{"formula": "Hf2N2S", "sg": "P-3m1, no. 164", "xc": "PBE", "formation energy [eV per atom]": -1.8}